Computed values

Calculations on the reaction NiCp(NO)* → Ni(cyclo[CCHCHCHCH])(NO)* + H* on Ni/Si-terminated NiSi(111) precovered with 2.6 Si per nm² (surface cell area 1.16 nm²) with rev-vdW-DF2 (remark: this method missed its lab check on clean surfaces' barriers; it binds differently on the clean surface) yield a change in transition-state energy from the clean surface, with both energies relative to the gas of 0.52 eV.